Simulation summary

| Formula | Space group | Case | Method | Remark | Result |
|---|---|---|---|---|---|
| bare molybdenum (110) substrate | - | band of the in-plane vibration of H bonded to three Mo (mixed with the up-and-down vibration of H bonded to three Mo; the higher in wavenumber of 2 such; one mode per cell) at the reacting site after the step N2H4 → NHNH2* + H* (N2H4 dissociates at a bond to H), 1.1 nm² cell | DFT-PBEsol | such values missed their lab check in r2SCAN+rVV10; the product may have lower forms | harmonic wavenumber 832 cm^-1 |
| bare ruthenium (0001) substrate | - | band of the W-F stretch of F bonded to W (one mode per cell) at the reacting site after the step WF6 → WF5* + F*, 1.0 nm² cell | r²SCAN+rVV10 | such values missed their lab check in r2SCAN+rVV10; the product may have lower forms | harmonic wavenumber 680 cm^-1 |
| alpha-cristobalite SiO2 (101) surface carrying 4.9 × 10¹⁴ single silanols/cm² | - | gain peak (mostly the symmetric C-H stretch of CH2 bonded to C and Mo) in the infrared difference spectrum (after less before, reacting groups only, field normal to the surface, 20 cm-1 line width) of the step O-MoCl4* + BEt3 → O-MoEtCl3* + BEt2Cl (earlier: MoCl5 binds at O-H and loses Cl as HCl), 1.6 nm² cell | r²SCAN+rVV10 | such values missed their lab check in r2SCAN+rVV10; the product may have lower forms | harmonic wavenumber 3083 cm^-1 |
| Si2N2O | Cmc21 | P on Si's site next to P on Si's site, charge 0, C1 symmetry, local vibrational mode: the highest of 2, mainly a stretch of N-P | DFT (r2SCAN) | its lab check passed, but had no case like this | harmonic wavenumber 1311 cm^-1; harmonic frequency ω with nitrogen-15 substituted for one nitrogen-14 atom at a distance of 1.53 Å from the defect's phosphorus 1279 cm^-1 |